Computed values

1. Ba2Mg3Ge in R-3m: HSE (remark: without LO-TO splitting) highest zone-center phonon 268 cm-1